{"formula": "amorphous HfO₂ with 6.7×10¹⁴ OH/cm²", "case": "reaction O-H* + MoCl5 → O-MoCl4* + HCl, A = 1.19 nm², P = 10 Pa", "xc": "transition-state theory on r²SCAN+rVV10", "remark": "this method missed its lab check on sticking probabilities; one patch of a glass that a learned potential made; other bonds change too; the saddle may be that of another motion; with estimated vibrations", "base-10 logarithm of the reverse rate coefficient in s⁻¹ at 250 °C": 10.6}
{"formula": "clean W(110) surface", "case": "reaction Mo(CO)6 → Mo(CO)5* + CO* at a full inhibitor layer of benzotriazole (bound by benzotriazole → C6H5N3*; 2.0 per nm²), A = 1.48 nm², P = 10 Pa", "xc": "transition-state theory on r²SCAN+rVV10", "remark": "not checked against measurements; from a constrained structure, not a true saddle; with estimated vibrations", "base-10 logarithm of the reverse rate coefficient in s⁻¹ at 250 °C": 5.5, "log10 of the forward turnover frequency in s⁻¹ at 250 °C, neglecting the reverse reaction": 4.2}
{"formula": "clean Mo(110) surface", "case": "reaction [C4H10N]* + MoCl5 → Cl* + [C4H10N]MoCl4* at a full inhibitor layer of butylamine (bound by BuNH2 → C4H10N* + ½ H2; 5.9 per nm²), less one molecule per cell,, A = 1.54 nm², P = 10 Pa", "xc": "transition-state theory on rev-vdW-DF2//r²SCAN+rVV10", "remark": "not checked against measurements; from a constrained structure, not a true saddle; its electronic state is in doubt; the top may be a constrained point on the way into the layer; with estimated vibrations", "base-10 logarithm of the reverse rate coefficient in s⁻¹ at 400 °C": -8.5}
{"formula": "amorphous Si3N4 with 4.3 NH2 and 4.3 NH per nm²", "case": "reaction N-H* + Ru(EtCp)2 → N-Ru(EtCp)* + EtCpH (Ru(EtCp)2 = bis(ethylcyclopentadienyl)ruthenium), 1.16 nm² cell, gas at 10 Pa", "xc": "transition-state theory on ωB97M-V//r²SCAN+rVV10", "remark": "r2SCAN+rVV10 missed its lab check on sticking probabilities; a higher saddle may lie on the way; a lower path may exist; its edge-sharing tetrahedra may be unusually reactive; one patch of a glass that a learned potential made; the slab has a lower form", "base-10 logarithm of the reverse rate coefficient in s⁻¹ at 250 °C": 8.1, "log10 of the reactive uptake coefficient at 250 °C": -24.2}
{"formula": "amorphous Al₂O₃ with 7.2×10¹⁴ OH/cm²", "case": "reaction O-H* + WF6 → O-WF5* + HF, A = 1.11 nm², P = 10 Pa", "xc": "transition-state theory on optB88-vdW//r²SCAN+rVV10", "remark": "r2SCAN+rVV10 missed its lab check on sticking probabilities; a higher saddle may lie on the way; one patch of a glass that a learned potential made; other bonds change too; the slab has a lower form", "base-10 logarithm of the reverse rate coefficient in s⁻¹ at 250 °C": 7.7, "log10 of the reactive uptake coefficient at 250 °C": -0.1}
{"formula": "clean Ru(0001) surface", "case": "reaction C4H10O3P* + H2 → BuPO3H2 + H* at a full inhibitor layer of butylphosphonic acid (bound by BuPO3H2 → PC4H10O3* + ½ H2; 5.7 per nm²), A = 1.57 nm², P = 10 Pa", "xc": "transition-state theory on optB88-vdW//r²SCAN+rVV10", "remark": "r2SCAN+rVV10 missed its lab check on layers' densities and losses", "base-10 logarithm of the reverse rate coefficient in s⁻¹ at 250 °C": 11.3, "log10 of the reactive uptake coefficient at 250 °C": -11.0}
{"formula": "TiN(111), with a full layer of O in the places of the next N, and H on one O in three", "case": "reaction O-H* + MoCl5 → O-MoCl4* + HCl, 0.93 nm² cell, gas at 10 Pa", "xc": "transition-state theory on optB88-vdW//r²SCAN+rVV10", "remark": "r2SCAN+rVV10 missed its lab check on sticking probabilities; the saddle may be that of another motion", "base-10 logarithm of the reverse rate coefficient in s⁻¹ at 250 °C": 12.9, "log10 of the reactive uptake coefficient at 250 °C": 0.0}
{"formula": "amorphous SiO₂ with 4.1×10¹⁴ OH/cm²", "case": "reaction O-H* + Al(iBu)3 → O-Al(iBu)2* + isobutane (Al(iBu)3 = triisobutylaluminium), A = 1.45 nm², P = 10 Pa", "xc": "transition-state theory on rev-vdW-DF2//r²SCAN+rVV10", "remark": "this method missed its lab check on sticking probabilities; one patch of a glass that a learned potential made; the reference surface relaxed to a lower form; the slab has a lower form", "base-10 logarithm of the reverse rate coefficient in s⁻¹ at 250 °C": -5.0, "log10 of the reactive uptake coefficient at 250 °C": 0.0}